Crystal, Space group, Functional, Result
Fe1 I4 K1, P-1, r2SCAN+rVV10, site magnetic moment (max.) 3.70 Bohr magnetons; μ_0M_s 0.00 T; energetic preference for ferromagnetism over the lowest-lying alternative ordering -19 meV per magnetic atom
LiCrV2O6, C2/c, PBE, site magnetic moment (max.) 2.48 Bohr magnetons; μ_0M_s 0.52 T; abs(P(E_F)) 100 %; energetic preference for ferromagnetism over the lowest-lying alternative ordering 8 meV per magnetic atom
CrSeBr, P3m1, PBE, site magnetic moment (max.) 2.86 Bohr magnetons; μ_0M_s 0.43 T; energetic preference for ferromagnetism over the lowest-lying alternative ordering 0.2 meV per magnetic atom
Ca1 Co1 O6 Tc2, R3, r2SCAN+U, site magnetic moment (max.) 2.59 Bohr magnetons; μ_0M_s 0.31 T; energetic preference for ferromagnetism over the lowest-lying alternative ordering -171 meV per magnetic atom